Simulation summary

We ran r2SCAN+rVV10 on H2 adsorbed on a full inhibitor layer of CF3COOH (bound by CF3COOH → C2OF3* + O* + ½ H2; 3.4 per nm²) on clean tungsten (110) surface (A = 1.48 nm² per cell) and found that its nearest-neighbor distance from the molecule's H to surface W is 1.90 angstrom, its maximum H–H bond elongation in the adsorbed molecule relative to the free molecule is 15 % and its Bader charge of the adsorbate is -0.08 e.